Simulation summary

Q: What does GGA-PBEsol give for TiCrSb2 (P-3m1)?
A: The mean Fermi velocity is 2.315 10⁵ m/s and the largest spin moment on one atom is 2.421 μB.

Task: estimate the PET-MAD-S 1.6 (machine-learned potential) result for HfN8Si5 (I-4, no. 82).
Answer: volume 10 Å³ per atom

Task: estimate the PBE+D3(BJ) result for cadmium germanium phosphide (R3m, no. 160).
Answer: density of states within about 0.2 eV of the Fermi level 0.256 states/eV per atom and mean Fermi velocity 3.531 10⁵ m/s

Q: What does GGA-PBE give for Mo6NiRh (Pm-3, no. 200) (-1% biaxial strain in the (110) plane)?
A: The density is 10.28 g/cm³, the mean distance to the nearest neighbour is 2.509 Å, the shortest distance from Ni to its first shell of neighbours is 2.732 Å, the longest distance from Ni to its first shell of neighbours is 2.763 Å and the strain normal to the (110) plane is 1.036 %.

Q: What does revTPSS give for Nb2GaC MAX phase (P63/mmc)?
A: The density of states within about 0.2 eV of the Fermi level is 0.422 states/eV per atom.

Task: estimate the GGA-PBEsol result for hcp cadmium (P63/mmc, no. 194) (-1.5% biaxial strain in the (0001) plane) (remark: doubtful: the k-mesh, or the interpolation on it, may be too coarse).
Answer: lowest optical phonon at the zone centre (negative if imaginary) 40.91 cm⁻¹

Task: estimate the GW (G0W0@PBE) result for 2H-lead iodide (P-3m1, no. 164) (-3.6% biaxial strain in the (0001) plane, other dimensions held).
Answer: theoretical band gap 2.9 eV
As measured, unstrained PbI2 (P-3m1) has a band gap of 2.32 eV (298 K, direct).

Task: estimate the r²SCAN+rVV10 result for marcasite-type ruthenium diarsenide (Pnnm, no. 58).
Answer: theoretical band gap 0.6 eV
When RuAs2 (Pnnm) is measured, the band gap is 0.8 eV.

Task: estimate the SCAN result for Li3O8PdRu3 (R-3m, no. 166) (on the lattice of Li3Fe3PdO8) (remark: doubtful: the run may have ended in a false, metastable or unconverged electronic or spin state).
Answer: density of states within about 0.4 eV of the Fermi level 0.645 states/eV per atom and largest spin moment on one atom 0.000 μB

Q: What does CHGNet 0.3.0 (machine-learned potential) give for AlAs2In2Sb (Imm2, no. 44) (+1% uniaxial strain along [001]) (remark: without LO-TO splitting)?
A: The highest zone-center phonon frequency is 251 cm⁻¹.

Q: What does TPSS give for lutetium(III) telluride (R-3c, no. 167) (remark: doubtful: the result may have an error that comes from the set-up or the analysis)?
A: The mean electron effective mass is 0.38 electron masses.

Q: What does SCAN give for polar orthorhombic hafnium oxide (Pca21, no. 29)?
A: The mean electron effective mass is 1.97 electron masses.

Q: What does r²SCAN+rVV10 give for ordered WS1.25Te0.75 (Pm, no. 6)?
A: The hole mass (harmonic mean over directions) is 0.743 m_e.

Task: estimate the GW (G0W0@PBE) result for HfMg4N4 (P-43m, no. 215).
Answer: theoretical band gap 3.4 eV

Q: What does GGA-PBE give for AsCrPSc2 (Pnma, no. 62)?
A: The net magnetic moment is 0.0 μB per atom.

Q: What does PET-OMat-S (machine-learned potential) give for B2 NiMn (Pm-3m)?
A: The bulk modulus is 162 GPa.

Task: estimate the r²SCAN result for Pb2NiWO6 (Fm-3m) (+2% uniaxial strain along [001], other dimensions held).
Answer: net magnetic moment 0.2 μB per atom

Task: estimate the GGA-PBEsol result for a sheet of Bi2Te3.
Answer: electron affinity 4.5 eV

Q: What does GGA-PBE give for AgMg2Pd (P4/mmm, no. 123) (+3.6% biaxial strain in the (110) plane)?
A: The lattice constant a is 3.246 Å, the lattice constant c is 6.881 Å, the density is 6.034 g/cm³, the mean distance to the nearest neighbour is 2.770 Å, the shortest distance from Mg to its first shell of neighbours is 2.731 Å and the longest distance from Mg to its first shell of neighbours is 3.700 Å.

Task: estimate the SevenNet-0+D3(BJ) (machine-learned potential) result for Sn2GeSiO8 (Pm).
Answer: formation energy -1.9 eV per atom

Task: estimate the PBE+D3 result for bismuth chloride (Pm-3m, no. 221) (+2% biaxial strain in the (001) plane).
Answer: theoretical smallest direct gap 1.133 eV

Task: estimate the GGA-PBE result for ordered HgS0.75Te0.25 (Cm, no. 8).
Answer: shear modulus (Hill average) 13.05 GPa, Young's modulus (Hill average) 35.51 GPa, Poisson's ratio (Hill average) 0.361, longitudinal speed of sound in a polycrystal 2.882 km/s, transverse speed of sound in a polycrystal 1.345 km/s and elastic Debye temperature 145.9 K

Q: What does GGA-PBEsol give for manganese sulfide (P63/mmc, no. 194) (remark: not the ground state)?
A: The net magnetic moment is 1.0 μB per atom.

Task: estimate the GGA-PBEsol result for CrN3NbZr (Imm2, no. 44) (-1.5% biaxial strain in the (001) plane).
Answer: density of states within about 0.2 eV of the Fermi level 0.454 states/eV per atom, spin polarisation near the Fermi level 5.58 %, largest spin moment on one atom 2.231 μB, energy relative to the unstrained cell 8.084 meV/atom and mean in-plane stress, positive in tension -8.152 GPa

Q: What does PBE+U give for F2Mn2Na2O3 (C2/m, no. 12)?
A: The lattice constant a is 12.07 Å, the lattice constant b is 8.288 Å, the lattice constant c is 5.820 Å and the β of the conventional cell is 91.00 °.

Q: What does PET-MAD-S 1.6 (machine-learned potential) give for wurtzite GaN (P63mc)?
A: The bulk modulus is 189 GPa.
Experimentally, it has a bulk modulus of 187 GPa (wurtzite, high-pressure X-ray diffraction).

Q: What does r²SCAN give for beta-Mg2P2O7 (C2/m)?
A: The density is 3.178 g/cm³, the mean distance to the nearest neighbour is 1.619 Å, the lattice constant a is 6.437 Å, the lattice constant b is 8.264 Å, the lattice constant c is 4.499 Å and the β of the conventional cell is 103.6 °.
Experimentally, Mg2P2O7 (monoclinic, P21/c) has a density of 3.06 g/cm³.

Task: estimate the SCAN result for NaCl-type indium arsenide.
Answer: density of states within about 0.2 eV of the Fermi level 0.534 states/eV per atom and mean Fermi velocity 8.453 10⁵ m/s

Q: What does GGA-PBE give for ordered Si0.125Ge0.875 (P-43m, no. 215)?
A: The formation energy is 0.0 eV per atom.

Q: What does GGA-PBEsol give for LiNa2Te3 (Cmcm, no. 63)?
A: The lattice constant a is 14.08 Å, the lattice constant b is 8.161 Å, the lattice constant c is 6.104 Å, the density is 4.127 g/cm³ and the mean distance to the nearest neighbour is 3.046 Å.

Q: What does HSE06@PBE give for ordered Mg0.5Zn0.5Te (P-4m2, no. 115) (+3% biaxial strain in the (001) plane)?
A: The theoretical band gap is 2.1 eV.

Q: What does GGA-PBE give for Mn5NiO8 (R-3m) (remark: not the ground state)?
A: The volume is 11 Å³ per atom.